Simulation summary

PET-OMat-S (machine-learned potential) run on Pt2Ni3B2 [C2/m] finished: heat of formation = -0.23 eV/atom